Compound  System  Method  Remark  Result
gaseous Ti(MeCp)H3  name: trihydrido(methylcyclopentadienyl)titanium  B2GP-PLYP-D3(BJ)//ωB97X-D3(BJ)  not checked against measurements  vertical ionization energy 9.43 eV; adiabatic ionization energy (the cation is rearranged) 7.85 eV; vertical electron affinity 0.47 eV; adiabatic electron affinity 0.92 eV; anion vertical detachment energy 1.19 eV
gaseous WCl5(py)  name: pentachloro(pyridine)tungsten  B2GP-PLYP-D3(BJ)//ωB97X-D3(BJ)  not checked against measurements  vertical ionization energy 7.70 eV; adiabatic ionization energy 7.59 eV; vertical electron affinity 2.71 eV; adiabatic electron affinity 3.00 eV; anion vertical detachment energy 3.18 eV